CaO in P63/mmc, +1.5% biaxial strain in the (0001) plane, other dimensions held
functional: r2SCAN+D4
static dielectric constant: 13.6
experiment: unstrained CaO (Fm-3m): static permittivity = 11.8 (ceramic, at 1 MHz)

trigonal As8B2C8Hg in P-3m1, trigonal
functional: HSE06+D3(BJ)
remark: without LO-TO splitting
top zone-centre optical mode: 1333 cm⁻¹

cubic AlSb in F-43m, cubic, uniaxial strain ε = -1% along [110]
functional: HSE06
theoretical smallest direct gap: 2.246 eV
strain energy Es: 0.824 meV atom⁻¹
uniaxial stress (tension positive): -0.881 GPa
experiment: unstrained AlSb (F-43m): smallest direct gap = 2.3 eV (300 K)

rhombohedral In4S3 in R-3m, rhombohedral
functional: r2SCAN
mass density: 5.536 g/cc
average nearest-neighbor distance: 2.767 Å
a: 3.968 Å
c-axis lattice parameter: 36.65 Å
mean distance between the sulfur site and the 6 closest atoms: 2.842 Å

monoclinic HgOSeY in C2, monoclinic
functional: r2SCAN
remark: doubtful
harmonic mean of the directional hole effective masses: 0.775 m_e
isotropic shear modulus μ (Hill approximation): 22.53 GPa
Young's modulus (Voigt–Reuss–Hill average): 56.99 GPa
Poisson's ratio (Voigt–Reuss–Hill average): 0.265
aggregate compressional wave velocity VP: 3.088 km s⁻¹

Cs2CaCl2I2 in I4/mmm
functional: B3PW91
theoretical smallest direct gap: 5.818 eV

TaS2 in P-3m1, on the lattice of TaSe2
functional: rev-vdW-DF2
theoretical bandgap: 0.00 eV

orthorhombic H4KPo4Rb3 in Imm2, orthorhombic
functional: PBEsol
mass density: 4.922 g/cc
average nearest-neighbor distance: 2.347 Å
a: 5.955 Å
b lattice parameter: 12.80 Å
c-axis lattice parameter: 10.05 Å
mean distance between the potassium site and the 4 closest atoms: 3.114 Å

CaAu5 in P6/mmm
functional: PBEsol
cell volume per atom: 20.1 Å3/atom

tetragonal GaPdRhZn in P4mm, tetragonal
functional: r2SCAN
remark: doubtful
Drude plasma frequency for light polarized along c: 4.729 eV

tetragonal GaGeLaRh2 in I4mm, tetragonal
functional: LDA
ΔEf: -0.89 eV atom⁻¹

tetragonal Rh2RuZn in P4/mmm, tetragonal
functional: LDA
average DOS within approximately ±0.2 eV of the Fermi level: 0.677 states/eV per atom
average vF: 4.459 10⁵ m/s

cubic AsNaSr in F-43m, cubic, at the lattice parameters of NaSrP
functional: r2SCANh
theoretical bandgap: 2.44 eV

hexagonal AgCu5 in P-62m, hexagonal
functional: HSE06
cell volume per atom: 13.0 Å3/atom

tetragonal CaInMg in P4/nmm, tetragonal, under an applied pressure of 3 GPa
functional: r2SCAN
softest optical mode frequency at q = 0 (negative if unstable): 77.82 cm⁻¹

YZrLi2 in Fm-3m
functional: r2SCAN+D3(BJ)-ATM
ΔEf: 0.34 eV atom⁻¹